{"compound": "In4HfSn2O12", "space_group": "P1, no. 1", "method": "WC", "remark": "doubtful: it includes the strain energy of another functional's geometry", "energy of mixing from In4Sn3O12 and In4Hf3O12 in the P1 structure [meV/atom]": -3.881}